Simulation summary

BEEF-vdW gives a neutral S-on-Ga antisite defect (site 7 of 8) in Ga8S2Se5Te [P3m1, no. 156] (periodic cell with 48 atoms) a theoretical widest gap near the Fermi level of 0.513 eV and a theoretical gap between filled and empty levels of 0.000 eV.
BEEF-vdW predicts that As3BrO6Pb2 [P21/m, no. 11] has a theoretical widest gap near the Fermi level of 3.506 eV and a theoretical gap between filled and empty levels of 3.506 eV.